Simulation summary

[r2SCAN-L] Ba₄P₂S (Fd-3m, no. 227): theoretical band gap E_g = 1.20 eV
[HSE] AgInSe₂ (P4₂/m, no. 84), +1% uniaxial strain along [100]: theoretical band gap E_g = 3.22 eV [observed: unstrained AgInSe2 (chalcopyrite, I-42d): band gap 1.24 eV (direct)]
[r2SCAN+SOC] Ir₃Rh₃Pt₂Al₈ (Fmm2, no. 42), Fmm2 order with 43% unlike pairs: theoretical band gap E_g = 0.00 eV
[PBEsol+DMFT] CoNiP (P4/nmm, no. 129), +3% biaxial strain in the (100) plane, other dimensions held: theoretical band gap E_g = 0.00 eV
[HSE] VMo₂PtSe₈ (P2/m, no. 10) (remark: doubtful): theoretical band gap E_g = 0.00 eV
[HSE06+D3(BJ)] Ta₂MoS₅Se (Cm, no. 8), +3% shear strain between [100] and [010]: theoretical band gap E_g = 0.00 eV
[optB88-vdW] rock-salt TiC, +0.5% uniaxial strain along [110]: theoretical band gap E_g = 0.00 eV
[HSE] ScInGa₂Se₆ (Imm2, no. 44): theoretical band gap E_g = 0.24 eV
[r²SCAN] BaC₂ (C2/m, no. 12), on the lattice of CaC2: theoretical band gap E_g = 1.47 eV
[MS0] ordered Mg₀.₅Cd₀.₅Se (P-4m2, no. 115), on the lattice of MgCdS2: theoretical band gap E_g = 2.34 eV
[GGA-PBEsol] HfNi4S4 (I-42m), +1% biaxial strain in the (110) plane, other dimensions held: theoretical band gap E_g = 0.00 eV
[HSE] HgZnSSe (Cm, no. 8): theoretical band gap E_g = 1.15 eV
[HSEsol] Ta₃TiC₂Ge₂ (P3m1, no. 156): theoretical band gap E_g = 0.00 eV
[DD-r2SCANH] ZnBeSeTe (P3m1, no. 156): theoretical band gap E_g = 2.34 eV
[GAM] Rh₅Cu₃ (Cmmm, no. 65): theoretical band gap E_g = 0.00 eV
[BEEF-vdW] Nb₆AlGaC₂ (Amm2, no. 38), +3% biaxial strain in the (010) plane: theoretical band gap E_g = 0.00 eV
[HSE] FeZn₆ (Fm-3m, no. 225), no spin: theoretical band gap E_g = 0.00 eV
[r²SCAN] In₄Al₂NAs₅ (P3m1, no. 156), -1% biaxial strain in the (0001) plane: theoretical band gap E_g = 0.00 eV
[HSE] BaPbRuGe2 (I4mm): theoretical band gap E_g = 0.00 eV
[HSE] SrCa₂Te₃ (C2/m, no. 12), C2/m order: theoretical band gap E_g = 2.38 eV
[r²SCAN] SnSe2 (Fd-3m): theoretical band gap E_g = 0.65 eV [observed: SnSe2 (CdI2 type, P-3m1): band gap 0.97 eV (single crystal, 300 K, indirect, forbidden transitions, optical absorption edge)]
[r²SCAN] Ca₂AlGaSn₂H₂ (P3m1, no. 156): theoretical band gap E_g = 0.60 eV
[HSE06+D3(BJ)] S (P4₁2₁2, no. 92), at 4 GPa: theoretical band gap E_g = 0.00 eV [observed: S (native sulfur, Fddd) at ambient pressure: band gap 2.6 eV (approximate)]
[rev-vdW-DF2] Ti2Se3Te (P3m1): theoretical band gap E_g = 0.00 eV